Computed values

| Compound | Space group | System | Method | Average nearest-neighbor distance [angstrom] | Shortest W–neighbor distance in the first coordination shell [angstrom] | Maximum distance from W to its first-shell neighbors [angstrom] |
|---|---|---|---|---|---|---|
| monoclinic Mo2TiWTe8 | Cm | +1.5% equibiaxial strain in (100), other strain components zero | rev-vdW-DF2 | 2.750 | 2.752 | 2.754 |